Cu in Fm-3m, Si-N pair (Si on Cu's site and interstitial N), 108-site supercell, 4.04 Å apart, sharing 1 host neighbour, N beside 6 Cu by r2SCAN → nearest N–Cu separation 1.91 angstrom